{"compound": "Ba2MnO3", "space_group": "C2/c", "method": "HSE06", "calculated E_g^dir [eV]": 3.51}
{"compound": "KTlV2O6", "space_group": "C2/c", "method": "r2SCAN", "E above hull [meV atom⁻¹]": 14, "cohesive energy [eV/atom]": 5.24, "density [g/cm³]": 4.19, "DFT+SOC formation energy [eV/atom]": -2.292}